| compound | symmetry | case | experiment | functional | result |
|---|---|---|---|---|---|
| PtAg₃Cu₄ | #25 | - | - | PET-OMat-S (machine-learned potential) | volume 14.5 Å³ per atom |
| ZnTe | P6422 | at 4 GPa | ZnTe (F-43m) at ambient pressure: band gap 2.3 eV (300 K); ZnTe (phase not stated) at ambient pressure: hole mass 0.6 m_e (directional geometric average mass) | HSE06 | theoretical smallest direct gap 1.668 eV; hole mass (harmonic mean over directions) 0.295 m_e |